Calculated properties

Compound & Symmetry & Case & Method & Remark & Surface energy [J/m²] \\
\hline
CsHSe & R3m, no. 160 & (11$\bar{2}$0) surface plane, 14.0 Å thick film & DFT-LDA & - & 0.21 \\
AgIrMoW & Pmm2, no. 25 & (010) surface plane, 6.7 Å thick film & r²SCAN & - & 2.22 \\
fluorite-type AuGa$_{2}$ & - & (111) surface plane, 7.0 Å thick film & GGA-PBEsol & - & 0.78 \\
Co$_{4}$Ni$_{3}$ & Immm, no. 71 & (110) surface plane, 8.0 Å thick film & PET-OMat-S (machine-learned potential) & - & 2.05 \\
Ge3C & R-3m & (11-20) surface, 7.3 Å film & MACE-MPA-0 (machine-learned potential) & - & 0.45 \\
Pd$_{2}$Sn$_{3}$ & P6$_{3}$/mmc, no. 194 & (0001) surface plane, 13.0 Å thick film & r²SCAN & - & 0.87 \\
Ge$_{2}$Pt$_{3}$Si$_{2}$ & C2/m, no. 12 & (001) surface plane, 5.0 Å thick film & PET-OMAD-S (machine-learned potential) & - & 1.15 \\
IrSiZr & Pnma, no. 62 & (100) surface plane, 6.5 Å thick film & HSE & doubtful: it includes the strain energy of another functional's geometry & 2.64 \\
InSe$_{2}$V & P$\bar{6}$m2, no. 187 & (11$\bar{2}$0) surface plane, 6.6 Å thick film & HISS & doubtful: it includes the strain energy of another functional's geometry & 0.56 \\
AgCu$_{7}$ & P4/mmm, no. 123 & (110) surface plane, 7.4 Å thick film & DFT-LDA & doubtful: it includes the strain energy of another functional's geometry & 2.06 \\
MgRh2Al & P4/mmm & (110) surface, 8.5 Å film & GGA-PBEsol & - & 2.11 \\
K$_{2}$O$_{4}$OsRb & I$\bar{4}$m2, no. 119 & (100) surface plane, 12.7 Å thick film & HSE & doubtful: it includes the strain energy of another functional's geometry & 0.26 \\
YTaN2O & Pmc21 & (110) surface, 9.4 Å film & r²SCAN & - & 1.50 \\
AuO$_{3}$Ra$_{2}$ & Immm, no. 71 & (010) surface plane, 8.9 Å thick film & r²SCAN & - & 0.41 \\
Sr2MgS3 & P-3m1 & (10-10) surface, 10.5 Å film & DFT-LDA & doubtful: it includes the strain energy of another functional's geometry & 1.12 \\
NbCr & Pm-3m & (110) surface, 4.3 Å film & rVV10 & - & 2.68 \\
211 MAX phase AlCTa$_{2}$ & - & (11$\bar{2}$0) surface plane, 7.7 Å thick film & HSE & doubtful: it includes the strain energy of another functional's geometry & 3.08 \\
MgYPdAg & F-43m & (110) surface, 21.6 Å film & HSE03 & doubtful: it includes the strain energy of another functional's geometry & 0.94 \\
MoRuV & P4/nmm, no. 129 & (101) surface plane, 11.5 Å thick film & rev-vdW-DF2 & doubtful: it includes the strain energy of another functional's geometry & 3.25 \\
BiIn2GaS6 & P21/m & (010) surface, 3.8 Å film & GGA-PBEsol & - & 0.21 \\
Au$_{5}$Cu & P4/mmm, no. 123 & (110) surface plane, 4.0 Å thick film & PET-OMAD-S (machine-learned potential) & - & 1.30 \\
AuIn$_{2}$Ni$_{2}$ & P4/mbm, no. 127 & (100) surface plane, 6.9 Å thick film & HSE & doubtful: it includes the strain energy of another functional's geometry & 1.40 \\
CMo$_{2}$ & Pnnm, no. 58 & (110) surface plane, 10.4 Å thick film & N12 & doubtful: it includes the strain energy of another functional's geometry & 3.08 \\
CdPb$_{2}$S$_{3}$ & Immm, no. 71 & (100) surface plane, 6.0 Å thick film & r²SCAN & - & 0.75 \\